Computed values

Compound; Space group; Theory; Mean Bader charge (Cs) [e]; Mean Bader charge (Ag) [e]; Mean Bader charge (Bi) [e]; Mean Bader charge (Br) [e]
CsAgBiBr6; C2, No. 5; r²SCAN+rVV10; 0.87; 0.69; 1.53; -0.52